Calculations on hexagonal NiY$_6$Si$_2$ (P$\bar{6}$2m) with HSE06 hybrid DFT yield a calculated band gap of 0.00 eV.

Calculations on orthorhombic Al$_8$RhIr$_2$(001) (Immm) (17.1 Å slab) with HSE06 hybrid DFT yield a calculated band gap of 0.00 eV.

With GW (G0W0@r2SCAN), we obtain for tetragonal NaBH$_4$(001) (P4$_2$/nmc) (11.6 Å slab) (remark: doubtful) a calculated band gap of 9.26 eV.

Calculations on tetragonal MnLiNaI$_4$ (I$\bar{4}$) with vdW-DF-C09 yield a calculated band gap of 2.04 eV.

Calculations on the (100) surface of KGeNO (Pca21) (11.5 Å film) with HSE06 hybrid DFT yield a calculated band gap of 3.67 eV.

With HISS+SOC, we obtain for the (11-20) surface of HfZrB4 (P6/mmm) (7.9 Å film) a calculated band gap of 0.00 eV.

With HSE06 hybrid DFT, we obtain for orthorhombic IrZrP(100) (Pnma) (16.2 Å slab) a calculated band gap of 0.00 eV.

Calculations on tetragonal Co$_2$SrPAs (I4mm) with PBEsol+SOC yield a calculated band gap of 0.00 eV.